Calculated properties

PBEsol gives rhombohedral NaGeAs (space group R3m, no. 160) a polycrystalline shear modulus in the Voigt-Reuss-Hill approximation of 23.13 GPa, a Young's modulus (Voigt–Reuss–Hill average) of 57.45 GPa, a c11 of 91.61 GPa, a c12 of 20.57 GPa and a c13 of 16.53 GPa.
PBEsol predicts that monoclinic In2Sr3As4 (space group C2/m, no. 12) has a polycrystalline shear modulus in the Voigt-Reuss-Hill approximation of 16.17 GPa, a Young's modulus (Voigt–Reuss–Hill average) of 39.47 GPa, a VRH Poisson's ratio of 0.220, an isotropic aggregate V_P of 3.011 km s⁻¹, a transverse acoustic velocity v_T in polycrystalline form of 1.803 km s⁻¹ and a θ_D from elastic constants of 192.5 K.
MACE-MPA-0+D3(BJ) (machine-learned potential) gives monoclinic Ta2YLuO8 (space group P2, no. 3) a polycrystalline shear modulus in the Voigt-Reuss-Hill approximation of 62.75 GPa, a Young's modulus (Voigt–Reuss–Hill average) of 163.1 GPa, a VRH Poisson's ratio of 0.299, an isotropic aggregate V_P of 5.045 km s⁻¹, a transverse acoustic velocity v_T in polycrystalline form of 2.700 km s⁻¹ and a θ_D from elastic constants of 390.9 K.
SevenNet-0 (machine-learned potential) predicts that hexagonal PtLaSb (space group P63/mmc, no. 194) has a polycrystalline shear modulus in the Voigt-Reuss-Hill approximation of 23.98 GPa, a Young's modulus (Voigt–Reuss–Hill average) of 65.67 GPa, a c11 of 165.4 GPa, a c12 of 119.9 GPa, a c13 of 49.52 GPa and a c33 of 81.01 GPa.
PBEsol gives monoclinic Sn2Na2O5 (space group C2/m, no. 12) a polycrystalline shear modulus in the Voigt-Reuss-Hill approximation of 19.65 GPa, a Young's modulus (Voigt–Reuss–Hill average) of 51.60 GPa, a VRH Poisson's ratio of 0.313, an isotropic aggregate V_P of 4.195 km s⁻¹ and a transverse acoustic velocity v_T in polycrystalline form of 2.189 km s⁻¹.
LDA gives K2AuBi (space group Cmcm) a polycrystalline shear modulus in the Voigt-Reuss-Hill approximation of 8.52 GPa, a Young's modulus (Voigt–Reuss–Hill average) of 22.46 GPa, a VRH Poisson's ratio of 0.318, an isotropic aggregate V_P of 2.255 km s⁻¹ and a transverse acoustic velocity v_T in polycrystalline form of 1.165 km s⁻¹.
PBEsol predicts that rhombohedral ordered HgS0.8Se0.2 (space group R3m, no. 160) has a polycrystalline shear modulus in the Voigt-Reuss-Hill approximation of 15.31 GPa, a Young's modulus (Voigt–Reuss–Hill average) of 42.22 GPa, a c11 of 84.29 GPa, a c12 of 47.45 GPa, a c13 of 42.31 GPa and a c33 of 90.96 GPa.
PET-OMat-S (machine-learned potential) predicts that hexagonal AlCu2La (space group P63/mmc, no. 194) has a polycrystalline shear modulus in the Voigt-Reuss-Hill approximation of 29.03 GPa, a Young's modulus (Voigt–Reuss–Hill average) of 76.54 GPa, a c11 of 132.9 GPa, a c12 of 51.78 GPa, a c13 of 49.16 GPa and a c33 of 83.21 GPa.
HSE06 predicts that Ba2TiSnS6 (space group Fm-3m) has a polycrystalline shear modulus in the Voigt-Reuss-Hill approximation of 38.52 GPa, a Young's modulus (Voigt–Reuss–Hill average) of 98.58 GPa, a c11 of 124.3 GPa, a c12 of 49.74 GPa, a c44 of 39.38 GPa and a VRH Poisson's ratio of 0.280.
PET-OMAD-S (machine-learned potential) gives Ta2WMoC4 (space group P3m1) a polycrystalline shear modulus in the Voigt-Reuss-Hill approximation of 186.0 GPa, a Young's modulus (Voigt–Reuss–Hill average) of 466.2 GPa, a c11 of 519.8 GPa, a c12 of 161.9 GPa, a c13 of 205.4 GPa and a c33 of 686.8 GPa.
PET-OMAD-S (machine-learned potential) gives monoclinic LuYSbTe (space group C2/m, no. 12) a polycrystalline shear modulus in the Voigt-Reuss-Hill approximation of 18.32 GPa, a Young's modulus (Voigt–Reuss–Hill average) of 49.65 GPa, an ω_max(Γ) of the simulation cell of 168.9 1/cm, a VRH Poisson's ratio of 0.355, an isotropic aggregate V_P of 3.271 km s⁻¹ and a transverse acoustic velocity v_T in polycrystalline form of 1.550 km s⁻¹.
PET-MAD-S 1.6 (machine-learned potential) predicts that cubic ordered Nb0.75Ta0.25 (space group Fm-3m, no. 225) has a polycrystalline shear modulus in the Voigt-Reuss-Hill approximation of 16.99 GPa, a Young's modulus (Voigt–Reuss–Hill average) of 48.50 GPa, a c11 of 137.3 GPa, a c12 of 98.90 GPa, a c44 of 15.66 GPa and a VRH Poisson's ratio of 0.428.
SevenNet-0 (machine-learned potential) gives rhombohedral NbLi2SbO6 (space group R-3, no. 148) a polycrystalline shear modulus in the Voigt-Reuss-Hill approximation of 83.24 GPa, a Young's modulus (Voigt–Reuss–Hill average) of 205.3 GPa, a c11 of 230.2 GPa, a c12 of 52.92 GPa, a c13 of 90.25 GPa and a c33 of 232.1 GPa.
PET-OMat-S (machine-learned potential) predicts that tetragonal Cu4Au (space group I4/m, no. 87) has a polycrystalline shear modulus in the Voigt-Reuss-Hill approximation of 34.23 GPa, a Young's modulus (Voigt–Reuss–Hill average) of 94.93 GPa, a c11 of 178.7 GPa, a c12 of 109.7 GPa, a c13 of 130.3 GPa and a c33 of 159.2 GPa.
PET-OMat-S (machine-learned potential) predicts that hexagonal V4SiC2S (space group P-6m2, no. 187) has a polycrystalline shear modulus in the Voigt-Reuss-Hill approximation of 117.6 GPa, a Young's modulus (Voigt–Reuss–Hill average) of 291.4 GPa, a c11 of 321.0 GPa, a c12 of 86.36 GPa, a c13 of 140.3 GPa and a c33 of 301.9 GPa.
MACE-MPA-0 (machine-learned potential) gives tetragonal NbHf3C2N2 (space group P4mm, no. 99) a polycrystalline shear modulus in the Voigt-Reuss-Hill approximation of 153.0 GPa, a Young's modulus (Voigt–Reuss–Hill average) of 386.6 GPa, a c11 of 495.9 GPa, a c12 of 200.8 GPa, a c13 of 147.3 GPa and a c33 of 473.9 GPa.
PET-OMat-S (machine-learned potential) predicts that tetragonal AuPtCa2 (space group P4/mmm, no. 123) has a polycrystalline shear modulus in the Voigt-Reuss-Hill approximation of 23.27 GPa, a Young's modulus (Voigt–Reuss–Hill average) of 61.55 GPa, a c11 of 80.22 GPa, a c12 of 48.49 GPa, a c13 of 44.43 GPa and a c33 of 85.11 GPa.
LDA gives cubic WMgF6 (space group Fm-3m, no. 225) a polycrystalline shear modulus in the Voigt-Reuss-Hill approximation of 32.76 GPa, a Young's modulus (Voigt–Reuss–Hill average) of 88.49 GPa, a c11 of 256.8 GPa, a c12 of 19.56 GPa, a c44 of 8.24 GPa and a VRH Poisson's ratio of 0.350.
PET-OMat-S (machine-learned potential) gives monoclinic In3PdSr2 (space group Cm, no. 8) a polycrystalline shear modulus in the Voigt-Reuss-Hill approximation of 15.60 GPa, a Young's modulus (Voigt–Reuss–Hill average) of 41.44 GPa, a VRH Poisson's ratio of 0.328, an isotropic aggregate V_P of 3.160 km s⁻¹, a transverse acoustic velocity v_T in polycrystalline form of 1.599 km s⁻¹ and a θ_D from elastic constants of 174.9 K.
SevenNet-0+D3(BJ) (machine-learned potential) gives BaCaSe2O6 (space group R-3) a polycrystalline shear modulus in the Voigt-Reuss-Hill approximation of 21.54 GPa, a Young's modulus (Voigt–Reuss–Hill average) of 56.74 GPa, a c11 of 102.5 GPa, a c12 of 46.21 GPa, a c13 of 37.91 GPa and a c33 of 51.77 GPa.
SevenNet-l3i5 (machine-learned potential) gives tetragonal CuWTi (space group I4mm, no. 107) (remark: doubtful: it relaxed to a cell whose proportions differ from the given one's by over 8%) a polycrystalline shear modulus in the Voigt-Reuss-Hill approximation of 42.89 GPa, a Young's modulus (Voigt–Reuss–Hill average) of 115.1 GPa, a c11 of 144.4 GPa, a c12 of 108.9 GPa, a c13 of 109.7 GPa and a c33 of 150.3 GPa.
MACE-MPA-0 (machine-learned potential) gives Ba3Ca5Cd2 (space group P1) a polycrystalline shear modulus in the Voigt-Reuss-Hill approximation of 9.06 GPa, a Young's modulus (Voigt–Reuss–Hill average) of 22.75 GPa, an ω_max(Γ) of the simulation cell of 132.3 1/cm, a Ca4Cd–Ba4Cd mixing energy (I4/m endmembers as reference) of 25.92 meV atom⁻¹, a VRH Poisson's ratio of 0.256 and an isotropic aggregate V_P of 2.906 km s⁻¹.
Experimentally, AlN (P63mc) has a shear modulus of 130 GPa, a Young's modulus of 350 GPa (typical value) and a Poisson's ratio of 0.25 (ceramic, hot-pressed). PET-OMAD-S (machine-learned potential) gives zincblende aluminum nitride a polycrystalline shear modulus in the Voigt-Reuss-Hill approximation of 114.3 GPa, a Young's modulus (Voigt–Reuss–Hill average) of 286.6 GPa, a c11 of 282.2 GPa, a c12 of 149.8 GPa, a c44 of 164.8 GPa and a VRH Poisson's ratio of 0.254.
PBEsol gives half-Heusler lanthanum platinum bismuthide a polycrystalline shear modulus in the Voigt-Reuss-Hill approximation of 36.84 GPa, a Young's modulus (Voigt–Reuss–Hill average) of 97.10 GPa, a c11 of 153.8 GPa, a c12 of 56.49 GPa, a c44 of 30.55 GPa and a VRH Poisson's ratio of 0.318.
SevenNet-l3i5 (machine-learned potential) predicts that tetragonal Sr2LiNSe (space group P4/mmm, no. 123) has a polycrystalline shear modulus in the Voigt-Reuss-Hill approximation of 28.64 GPa, a Young's modulus (Voigt–Reuss–Hill average) of 71.14 GPa, a c11 of 92.41 GPa, a c12 of 34.31 GPa, a c13 of 19.66 GPa and a c33 of 84.09 GPa.
SevenNet-l3i5 (machine-learned potential) gives orthorhombic Al4YMg (space group Immm, no. 71) a polycrystalline shear modulus in the Voigt-Reuss-Hill approximation of 31.28 GPa, a Young's modulus (Voigt–Reuss–Hill average) of 80.76 GPa, a VRH Poisson's ratio of 0.291, an isotropic aggregate V_P of 5.860 km s⁻¹, a transverse acoustic velocity v_T in polycrystalline form of 3.182 km s⁻¹ and a θ_D from elastic constants of 390.6 K.
PET-OMat-S (machine-learned potential) predicts that hexagonal NiIrLa (space group P-6m2, no. 187) has a polycrystalline shear modulus in the Voigt-Reuss-Hill approximation of 34.97 GPa, a Young's modulus (Voigt–Reuss–Hill average) of 94.88 GPa, a c11 of 205.7 GPa, a c12 of 123.9 GPa, a c13 of 62.32 GPa and a c33 of 134.0 GPa.
PET-MAD-S 1.6 (machine-learned potential) gives orthorhombic AlZn3 (space group Cmmm, no. 65) a polycrystalline shear modulus in the Voigt-Reuss-Hill approximation of 22.58 GPa, a Young's modulus (Voigt–Reuss–Hill average) of 61.43 GPa, a VRH Poisson's ratio of 0.360, an isotropic aggregate V_P of 4.063 km s⁻¹, a transverse acoustic velocity v_T in polycrystalline form of 1.898 km s⁻¹ and a θ_D from elastic constants of 259.2 K.
MACE-MPA-0 (machine-learned potential) gives MgTiIrGa (space group F-43m) a polycrystalline shear modulus in the Voigt-Reuss-Hill approximation of 55.01 GPa, a Young's modulus (Voigt–Reuss–Hill average) of 149.2 GPa, a c11 of 201.6 GPa, a c12 of 159.0 GPa, a c44 of 101.6 GPa and a VRH Poisson's ratio of 0.356.
PBEsol gives tetragonal ordered GaAs0.2Sb0.8 (space group I-4m2, no. 119) a polycrystalline shear modulus in the Voigt-Reuss-Hill approximation of 32.01 GPa, a Young's modulus (Voigt–Reuss–Hill average) of 80.21 GPa, a c11 of 101.0 GPa, a c12 of 22.56 GPa, a c13 of 38.80 GPa and a c33 of 84.07 GPa.
LDA gives cubic ScYF6 (space group Fm-3m, no. 225) a polycrystalline shear modulus in the Voigt-Reuss-Hill approximation of 37.08 GPa, a Young's modulus (Voigt–Reuss–Hill average) of 98.39 GPa, a c11 of 252.2 GPa, a c12 of 15.91 GPa and a c44 of 12.47 GPa.
PET-OMat-S (machine-learned potential) predicts that cubic AlRh7 (space group Fm-3m, no. 225) has a polycrystalline shear modulus in the Voigt-Reuss-Hill approximation of 122.3 GPa, a Young's modulus (Voigt–Reuss–Hill average) of 311.2 GPa, a c11 of 340.0 GPa, a c12 of 171.1 GPa, a c44 of 156.9 GPa and a VRH Poisson's ratio of 0.272.